r2SCAN+U run on BaNi₃FeO₈ [C2/m] finished: elastic constant (C11) = 233 GPa, elastic constant (C12) = 64.6 GPa, elastic constant (C13) = 40.4 GPa, elastic constant (C22) = 251 GPa, elastic constant (C23) = 37.1 GPa, elastic constant (C33) = 138 GPa
r2SCAN meta-GGA run on FeNiIrZn [I4̄m2] finished: nearest neighbours (Fe–Ir) = 2.55 Å, nearest neighbours (Fe–Ni) = 2.55 Å, nearest neighbours (Ni–Zn) = 2.55 Å